Calculated properties

Calculations on cubic NiRh3Al8 intermetallic (Pm-3m) with hybrid DFT (HSE06) yield a density of states within about 0.4 eV of the Fermi energy of 0.358 states/eV per atom.
With r2SCAN-L, we obtain for a neutral Ba vacancy (site 1 of 2) in Ba3ZrTa2O9 (P4/mmm) (30-atom cell) a density of states within about 0.4 eV of the Fermi energy of 0.177 states/eV per atom.